Calculated properties

According to DFT (r2SCAN), BaOPbSb2Sr2 (I4mm) (remark: doubtful: the cell and its end members may not have kept one structure) has an energy of mixing from BaSr3Sb2O and BaPb3Sb2O in the I4mm structure of -35.15 meV/atom.